Simulation summary

| crystal | case | functional | N2 adsorption energy E_ads from the exchange-correlation functional used in this trial [eV] | NH3 adsorption energy E_ads from the exchange-correlation functional used in this trial [eV] | adsorption energy difference (N2 minus NH3) with the functional used in the calculation [eV] |
|---|---|---|---|---|---|
| monoclinic hafnium(IV) oxide | (11-1) face | r2SCAN meta-GGA | -0.27 | -1.20 | 0.93 |